DFT results

compound  case  method  remark  log10[uptake rate on W(110) / uptake rate on Si<sub>3</sub>N<sub>4</sub>] at 150 °C  log10[uptake rate on W(110) / uptake rate on Si<sub>3</sub>N<sub>4</sub>] at 250 °C  log10[uptake rate on W(110) / uptake rate on Si<sub>3</sub>N<sub>4</sub>] at 350 °C
bare W(110) vs. amorphous Si<sub>3</sub>N<sub>4</sub>, NH<sub>2</sub> and NH densities 4.3 and 4.3 nm⁻²  initial uptake of bis(tert-butylimido)bis(dimethylamido)molybdenum after the inhibitor acetic acid (100 Pa; a layer with a one-molecule gap in each cell wherever it stays), precursor at 10 Pa  transition-state theory on rev-vdW-DF2//r2SCAN+rVV10 (no better than guessing on published processes)  this method missed its lab check on sticking probabilities; first steps on ideal surfaces, not a film's selectivity; one patch of a glass that a learned potential made; the slab has a lower form; this approach missed its lab check on selectivity; uptake on Si3N4 is rough; uptake on W(110) is rough  -39.2  -31.7  -26.6